DFT results

Compound & Symmetry & Theory & Remark & Result \\
\hline
CdSiN$_{2}$ & Pna2$_{1}$ & DFT (r2SCAN) & signs depend on the cell's orientation & r$_{13}$ -0.50 pm/V; r$_{42}$ 0.48 pm/V; r$_{33}$ -0.42 pm/V; r$_{51}$ -0.24 pm/V; r$_{23}$ 0.19 pm/V \\
ordered In$_{0.25}$Al$_{0.75}$P & P$\bar{4}$3m & DFT (r2SCAN) & signs depend on the cell's orientation & r$_{41}$ -1.21 pm/V \\
Ag$_{2}$CdSiS$_{4}$ & I$\bar{4}$2m & DFT (r2SCAN) & signs depend on the cell's orientation & r$_{41}$ 2.50 pm/V; r$_{63}$ 1.92 pm/V \\
FeSi4P4 & P1 & DFT (r2SCAN) & signs depend on the cell's orientation & r$_{61}$ 0.23 pm/V; r$_{31}$ 0.22 pm/V; r$_{13}$ 0.16 pm/V; r$_{51}$ 0.15 pm/V; r$_{42}$ 0.14 pm/V; r$_{41}$ 0.14 pm/V \\
silver indium aluminum selenide Ag$_{2}$InAlSe$_{4}$ & I$\bar{4}$ & r2SCAN and r2SCAN+rVV10 & signs depend on the cell's orientation & r$_{41}$ -3.64 pm/V; r$_{63}$ -3.31 pm/V; r$_{51}$ 1.58 pm/V; r$_{13}$ 1.48 pm/V \\
CsTaB2O6 & Pmn21 & DFT (r2SCAN) & signs depend on the cell's orientation & r$_{33}$ -1.97 pm/V; r$_{13}$ 1.19 pm/V; r$_{51}$ -0.92 pm/V; r$_{42}$ 0.61 pm/V; r$_{23}$ 0.27 pm/V \\
CaZn2TeO6 & R3 & DFT (r2SCAN) & signs depend on the cell's orientation & r$_{33}$ 2.61 pm/V; r$_{13}$ 1.85 pm/V; r$_{51}$ 1.06 pm/V; r$_{11}$ -0.62 pm/V; r$_{22}$ -0.39 pm/V; r$_{41}$ -0.24 pm/V \\
CaLaAl3O7 & P21 & DFT (r2SCAN) & signs depend on the cell's orientation & r$_{61}$ 0.10 pm/V; r$_{22}$ 0.04 pm/V \\